Simulation summary

1. hexagonal close-packed Ru: PBEsol S-wave velocity of the polycrystalline material 4.140 km s⁻¹, Debye temperature derived from elastic moduli 576.9 K; vs measured: transverse speed of sound = 3740 m/s, or 3.74 km/s (hcp), Debye temperature = 600 K (hexagonal)